Simulation summary

SnCl₄·5H₂O in C2/c was studied in r2SCAN+rVV10, where its electron occupation of the 1s subshell per hydrogen atom equals 0.4, its mean energy of the filled hydrogen 1s states measured from the valence band edge equals -6.60 eV, its electron occupation of the 3p subshell per chlorine atom equals 5.5 and its mean energy of the filled chlorine 3p states measured from the valence band edge equals -0.93 eV.

Sr₂Ag₇In₁₂ in P-6 was studied in r²SCAN, where its electron occupation of the 4d subshell per silver atom equals 9.8, its E_F-referenced center of mass of the occupied Ag 4d partial DOS equals -5.36 eV, its electron occupation of the 5s subshell per indium atom equals 1.3, its E_F-referenced center of mass of the occupied In 5s partial DOS equals -5.35 eV, its electron occupation of the 5p subshell per indium atom equals 2.2 and its E_F-referenced center of mass of the occupied In 5p partial DOS equals -3.10 eV.

Mg3Ni2Ga9 in Immm was studied in r²SCAN, where its electron occupation of the 3d subshell per nickel atom equals 8.9, its E_F-referenced center of mass of the occupied Ni 3d partial DOS equals -2.12 eV, its electron occupation of the 4s subshell per gallium atom equals 1.1, its E_F-referenced center of mass of the occupied Ga 4s partial DOS equals -7.00 eV, its electron occupation of the 4p subshell per gallium atom equals 2.5 and its E_F-referenced center of mass of the occupied Ga 4p partial DOS equals -3.99 eV.

Ca₂NiGa₃ in P6₃/mmc was studied in r²SCAN, where its electron occupation of the 3d subshell per nickel atom equals 8.9, its E_F-referenced center of mass of the occupied Ni 3d partial DOS equals -1.85 eV, its electron occupation of the 4s subshell per gallium atom equals 1.3, its E_F-referenced center of mass of the occupied Ga 4s partial DOS equals -6.34 eV, its electron occupation of the 4p subshell per gallium atom equals 2.7 and its E_F-referenced center of mass of the occupied Ga 4p partial DOS equals -2.76 eV.

K₃AcBr₆ in P2₁/c was studied in r2SCAN+rVV10, where its electron occupation of the 3p subshell per potassium atom equals 6.0, its mean energy of the filled potassium 3p states measured from the valence band edge equals -11.56 eV, its electron occupation of the 6d subshell per actinium atom equals 1.7, its electron occupation of the 5f subshell per actinium atom equals 0.4, its mean energy of the filled actinium 5f states measured from the valence band edge equals -0.53 eV and its electron occupation of the 4p subshell per bromine atom equals 5.6.

Within r²SCAN, Sr₃NbN₃ in P6₃/m is found to have an electron occupation of the 4d subshell per niobium atom of 3.5, a mean energy of the filled niobium 4d states measured from the valence band edge of -2.33 eV, an electron occupation of the 2p subshell per nitrogen atom of 4.5 and a mean energy of the filled nitrogen 2p states measured from the valence band edge of -2.27 eV.

Eu6UO12 in R-3 was studied in r²SCAN, where its electron occupation of the 5f subshell per uranium atom equals 2.5, its mean energy of the filled uranium 5f states measured from the valence band edge equals -2.76 eV, its electron occupation of the 2p subshell per oxygen atom equals 4.7 and its mean energy of the filled oxygen 2p states measured from the valence band edge equals -2.62 eV.

SrPd₁₁Si in C2/m was studied in r²SCAN, where its electron occupation of the 4d subshell per palladium atom equals 9.4, its E_F-referenced center of mass of the occupied Pd 4d partial DOS equals -2.49 eV, its electron occupation of the 3p subshell per silicon atom equals 2.5 and its E_F-referenced center of mass of the occupied Si 3p partial DOS equals -4.34 eV.

Within r²SCAN, V₁₂Sn₃Sb in Pmmm is found to have an electron occupation of the 3d subshell per vanadium atom of 4.0, an E_F-referenced center of mass of the occupied V 3d partial DOS of -1.50 eV, an electron occupation of the 5s subshell per tin atom of 1.3, an E_F-referenced center of mass of the occupied Sn 5s partial DOS of -8.61 eV, an electron occupation of the 5p subshell per tin atom of 3.3 and an E_F-referenced center of mass of the occupied Sn 5p partial DOS of -3.42 eV.

V5CrFe2 in I4/mmm was studied in r²SCAN, where its electron occupation of the 3d subshell per vanadium atom equals 4.0, its E_F-referenced center of mass of the occupied V 3d partial DOS equals -1.71 eV, its electron occupation of the 3d subshell per chromium atom equals 5.2, its E_F-referenced center of mass of the occupied Cr 3d partial DOS equals -1.75 eV, its electron occupation of the 3d subshell per iron atom equals 6.8 and its E_F-referenced center of mass of the occupied Fe 3d partial DOS equals -2.65 eV.

Within r²SCAN, Sc₈C₃OSe₄ in R-3m is found to have an electron occupation of the 3d subshell per scandium atom of 1.7, an E_F-referenced center of mass of the occupied Sc 3d partial DOS of -3.21 eV, an electron occupation of the 2p subshell per carbon atom of 3.5, an E_F-referenced center of mass of the occupied C 2p partial DOS of -2.56 eV, an electron occupation of the 2p subshell per oxygen atom of 5.0 and an E_F-referenced center of mass of the occupied O 2p partial DOS of -5.92 eV.

Within r²SCAN, Ti₅Zn₂Ga₅ in C2/m is found to have an electron occupation of the 3d subshell per titanium atom of 3.0, an E_F-referenced center of mass of the occupied Ti 3d partial DOS of -1.47 eV, an electron occupation of the 3d subshell per zinc atom of 9.9, an E_F-referenced center of mass of the occupied Zn 3d partial DOS of -7.79 eV, an electron occupation of the 4s subshell per gallium atom of 1.2 and an E_F-referenced center of mass of the occupied Ga 4s partial DOS of -6.96 eV.

Within r2SCAN+rVV10, CsAgOsCl₆ in C2 is found to have an electron occupation of the 5p subshell per cesium atom of 6.0, a mean energy of the filled cesium 5p states measured from the valence band edge of -7.88 eV, an electron occupation of the 4d subshell per silver atom of 9.9, a mean energy of the filled silver 4d states measured from the valence band edge of -2.21 eV, an electron occupation of the 5d subshell per osmium atom of 6.0 and a mean energy of the filled osmium 5d states measured from the valence band edge of -3.55 eV.

Within r²SCAN, Ca₂Fe₂Co₃C₄ in Fmmm is found to have an electron occupation of the 3d subshell per iron atom of 6.8, an E_F-referenced center of mass of the occupied Fe 3d partial DOS of -2.76 eV, an electron occupation of the 3d subshell per cobalt atom of 7.8, an E_F-referenced center of mass of the occupied Co 3d partial DOS of -2.29 eV, an electron occupation of the 2p subshell per carbon atom of 3.5 and an E_F-referenced center of mass of the occupied C 2p partial DOS of -5.04 eV.

C14H14CdN2O5S2 in C2/c was studied in r2SCAN+rVV10, where its electron occupation of the 2p subshell per nitrogen atom equals 3.7, its mean energy of the filled nitrogen 2p states measured from the valence band edge equals -4.39 eV, its electron occupation of the 1s subshell per hydrogen atom equals 0.6, its mean energy of the filled hydrogen 1s states measured from the valence band edge equals -5.98 eV, its electron occupation of the 4d subshell per cadmium atom equals 10 and its mean energy of the filled cadmium 4d states measured from the valence band edge equals -6.23 eV.

Cs2PdI3Br in Amm2 was studied in r2SCAN+rVV10, where its electron occupation of the 5p subshell per cesium atom equals 6.0, its mean energy of the filled cesium 5p states measured from the valence band edge equals -7.33 eV, its electron occupation of the 4d subshell per palladium atom equals 9.1, its mean energy of the filled palladium 4d states measured from the valence band edge equals -1.59 eV, its electron occupation of the 5p subshell per iodine atom equals 5.4 and its mean energy of the filled iodine 5p states measured from the valence band edge equals -1.42 eV.

Sc₈Al₂Sn in C2/m was studied in r²SCAN, where its electron occupation of the 5p subshell per tin atom equals 3.4 and its E_F-referenced center of mass of the occupied Sn 5p partial DOS equals -2.63 eV.

Ti₃NbAl₂ in P-3m1 was studied in r²SCAN, where its electron occupation of the 3d subshell per titanium atom equals 2.9, its E_F-referenced center of mass of the occupied Ti 3d partial DOS equals -1.25 eV, its electron occupation of the 4d subshell per niobium atom equals 4.5, its E_F-referenced center of mass of the occupied Nb 4d partial DOS equals -1.49 eV, its electron occupation of the 3p subshell per aluminum atom equals 2.5 and its E_F-referenced center of mass of the occupied Al 3p partial DOS equals -2.18 eV.

Cs2CuAuBr2Cl4 in I4/mmm was studied in r2SCAN+rVV10, where its electron occupation of the 4p subshell per bromine atom equals 5.6, its mean energy of the filled bromine 4p states measured from the valence band edge equals -2.18 eV, its electron occupation of the 3p subshell per chlorine atom equals 5.5 and its mean energy of the filled chlorine 3p states measured from the valence band edge equals -2.96 eV.

In₃SnSe₆ in P2₁/m was studied in r2SCAN+rVV10, where its electron occupation of the 5s subshell per indium atom equals 1.0, its E_F-referenced center of mass of the occupied In 5s partial DOS equals -5.86 eV, its electron occupation of the 5p subshell per indium atom equals 1.6, its electron occupation of the 5s subshell per tin atom equals 1.6, its E_F-referenced center of mass of the occupied Sn 5s partial DOS equals -6.31 eV and its electron occupation of the 5p subshell per tin atom equals 1.9.

Within r²SCAN, AgTaWO₆ in R3 is found to have an electron occupation of the 2p subshell per oxygen atom of 4.9 and a mean energy of the filled oxygen 2p states measured from the valence band edge of -3.16 eV.

Within r²SCAN, Rb₂SrPbF₆ in Fm-3m is found to have an electron occupation of the 4p subshell per rubidium atom of 6.0, a mean energy of the filled rubidium 4p states measured from the valence band edge of -9.92 eV, an electron occupation of the 6s subshell per lead atom of 1.9, a mean energy of the filled lead 6s states measured from the valence band edge of -4.41 eV, an electron occupation of the 6p subshell per lead atom of 0.7 and a mean energy of the filled lead 6p states measured from the valence band edge of -3.62 eV.

Within r2SCAN+rVV10, Cs3Cd2Br7 in I4/mmm is found to have an electron occupation of the 5p subshell per cesium atom of 6.0, a mean energy of the filled cesium 5p states measured from the valence band edge of -6.53 eV, an electron occupation of the 4d subshell per cadmium atom of 10, a mean energy of the filled cadmium 4d states measured from the valence band edge of -7.17 eV, an electron occupation of the 4p subshell per bromine atom of 5.7 and a mean energy of the filled bromine 4p states measured from the valence band edge of -1.07 eV.

Within r²SCAN, Cu₂AgAu₃ in P4/mmm is found to have an electron occupation of the 3d subshell per copper atom of 9.8, an E_F-referenced center of mass of the occupied Cu 3d partial DOS of -2.53 eV, an electron occupation of the 4d subshell per silver atom of 9.9, an E_F-referenced center of mass of the occupied Ag 4d partial DOS of -4.66 eV, an electron occupation of the 5d subshell per gold atom of 9.8 and an E_F-referenced center of mass of the occupied Au 5d partial DOS of -4.71 eV.

Within r²SCAN, TiCuGa in Imma is found to have an electron occupation of the 3d subshell per titanium atom of 2.9, an E_F-referenced center of mass of the occupied Ti 3d partial DOS of -1.51 eV, an electron occupation of the 3d subshell per copper atom of 9.7, an E_F-referenced center of mass of the occupied Cu 3d partial DOS of -3.58 eV, an electron occupation of the 4s subshell per gallium atom of 1.1 and an E_F-referenced center of mass of the occupied Ga 4s partial DOS of -7.49 eV.

C6H16N6O6 in P21/c was studied in r2SCAN+rVV10, where its electron occupation of the 2p subshell per carbon atom equals 2.1, its mean energy of the filled carbon 2p states measured from the valence band edge equals -6.48 eV, its electron occupation of the 1s subshell per hydrogen atom equals 0.5, its mean energy of the filled hydrogen 1s states measured from the valence band edge equals -8.34 eV, its electron occupation of the 2p subshell per oxygen atom equals 4.8 and its mean energy of the filled oxygen 2p states measured from the valence band edge equals -4.43 eV.

C₁₁H₁₂CoN₂O₄ in P-1 was studied in r2SCAN+rVV10, where its electron occupation of the 2p subshell per nitrogen atom equals 3.6, its mean energy of the filled nitrogen 2p states measured from the valence band edge equals -6.23 eV, its electron occupation of the 1s subshell per hydrogen atom equals 0.7, its mean energy of the filled hydrogen 1s states measured from the valence band edge equals -6.43 eV, its electron occupation of the 3d subshell per cobalt atom equals 7.2 and its mean energy of the filled cobalt 3d states measured from the valence band edge equals -1.76 eV.

Ca₁₃Rh₂ in P-1 was studied in r²SCAN, where its electron occupation of the 4d subshell per rhodium atom equals 9.2 and its E_F-referenced center of mass of the occupied Rh 4d partial DOS equals -2.08 eV.

MgPd₅Se in P4/mmm was studied in r²SCAN, where its electron occupation of the 4d subshell per palladium atom equals 9.4, its E_F-referenced center of mass of the occupied Pd 4d partial DOS equals -2.83 eV, its electron occupation of the 4p subshell per selenium atom equals 4.2 and its E_F-referenced center of mass of the occupied Se 4p partial DOS equals -5.66 eV.

C₁₀H₁₀N₅O₆V in P-1 was studied in r2SCAN+rVV10, where its electron occupation of the 2p subshell per nitrogen atom equals 3.7, its mean energy of the filled nitrogen 2p states measured from the valence band edge equals -4.85 eV, its electron occupation of the 1s subshell per hydrogen atom equals 0.6 and its mean energy of the filled hydrogen 1s states measured from the valence band edge equals -6.29 eV.

Sc₄Pd₂AgGa in R-3m was studied in r²SCAN, where its electron occupation of the 4s subshell per gallium atom equals 1.3, its E_F-referenced center of mass of the occupied Ga 4s partial DOS equals -6.55 eV, its electron occupation of the 4p subshell per gallium atom equals 2.8 and its E_F-referenced center of mass of the occupied Ga 4p partial DOS equals -2.34 eV.

Ta6Fe5Ni in Immm was studied in r²SCAN, where its electron occupation of the 5d subshell per tantalum atom equals 4.0, its E_F-referenced center of mass of the occupied Ta 5d partial DOS equals -2.79 eV, its electron occupation of the 3d subshell per iron atom equals 6.8, its E_F-referenced center of mass of the occupied Fe 3d partial DOS equals -2.21 eV, its electron occupation of the 3d subshell per nickel atom equals 8.7 and its E_F-referenced center of mass of the occupied Ni 3d partial DOS equals -2.62 eV.